Simulation summary

Q: What does DFT-HSE06 give for monoclinic Cd$_{3}$PClI$_{2}$ (Pm, no. 6)?
A: The computed band gap is 2.04 eV.

Task: estimate the DFT-PBEsol result for rhombohedral CaReF$_{6}$ (R-3, no. 148) (ε$_{biax}$ = +2% in the (11-20) plane).
Answer: largest spin moment on one atom 1.704 μB, energy relative to the unstrained cell 2.444 meV/atom and mean in-plane stress, positive in tension 1.300 GPa

Q: What does DD-r2SCANH give for Janus SnSSe (P3m1, no. 156) (+3% [11-20] uniaxial strain)?
A: The computed smallest direct gap is 2.129 eV.

Task: estimate the DFT-PBEsol result for cubic MgZrAuZn (F-43m, no. 216) (remark: without LO-TO splitting).
Answer: highest zone-center phonon frequency 248 cm⁻¹

Task: estimate the DFT-HSE06 result for CsYIn2Br6 (R3).
Answer: computed band gap 3.98 eV

Task: estimate the BEEF-vdW result for rhombohedral NaVCl$_{6}$ (R-3, no. 148) (remark: doubtful).
Answer: mean electron effective mass 4.18 electron masses

Task: estimate the DFT-PBEsol result for FeGa (Cmcm) (remark: not the ground state).
Answer: lowest optical phonon at the zone centre (negative if imaginary) 68.44 cm⁻¹

Q: What does DFT (LDA) give for hexagonal NaRh$_{3}$B (P6/mmm, no. 191) (remark: doubtful: it includes the strain energy of another functional's geometry)?
A: The formation energy is -0.03 eV per atom.

Task: estimate the DFT-PBEsol result for tetragonal LiMnBr$_{4}$ (I-4, no. 82).
Answer: net magnetic moment 0.00 μB per atom

Q: What does PET-OMat-S (machine-learned potential) give for orthorhombic Li$_{2}$SnSSe$_{2}$ (Imm2, no. 44) (remark: without LO-TO splitting)?
A: The highest zone-center phonon frequency is 339 cm⁻¹.

Task: estimate the DFT-HSE06 result for BeHg4Se5 (I-4).
Answer: volume 26.3 Å³ per atom

Q: What does DFT-PBEsol give for orthorhombic NbSi (Cmcm, no. 63)?
A: The formation energy is -0.65 eV per atom.

Q: What does MACE-MPA-0 (machine-learned potential) give for tetragonal BSi$_{2}$As (I-42d, no. 122) (ε$_{biax}$ = +1% in the (100) plane)?
A: The energy relative to the unstrained cell is 1.197 meV/atom and the mean in-plane stress, positive in tension is 1.178 GPa.

Q: What does DFT-PBEsol give for tetragonal In$_{2}$GaAl$_{2}$P$_{5}$ (I-4m2, no. 119) (+2.25% shear deformation between [110] and [001])?
A: The energy relative to the unstrained cell is 1.838 meV/atom and the shear stress is 1.177 GPa.

Task: estimate the DFT-HSE06 result for ZrNbN2 (C2/m).
Answer: density of states within about 0.4 eV of the Fermi level 0.361 states/eV per atom

Q: What does optB86b-vdW give for trigonal AcF$_{2}$I (P-3m1, no. 164)?
A: The volume is 23.9 Å³ per atom.